Calculated properties

Compound, Space group, Theory, Density of states within about 0.2 eV of the Fermi level [states/eV per atom], Shear modulus (Hill average) [GPa], Young's modulus (Hill average) [GPa], Poisson's ratio (Hill average), Longitudinal speed of sound in a polycrystal [km/s], Transverse speed of sound in a polycrystal [km/s]
W3Ir5, Amm2, PBEsol, 0.560, 217.6, 546.7, 0.256, 5.538, 3.170